Simulation summary

Compound & System & Theory & Remark & ⁷⁵As NQCC [MHz] & Voronoi spin population of the atom [electrons] \\
\hline
GaAs & vacancy-Ga pair (V$_{As}$–Ga$_{As}$), charge +2, spin 1/2, about Cs symmetry, nucleus: As with 4 Ga at 2.39 to 2.47 Å, 3.98 Å from the atom with the most spin, mean of 2 alike & DD-PBE0 on HSE06 geometries & probably depends on the cell's size & 36.8 & 0.015 \\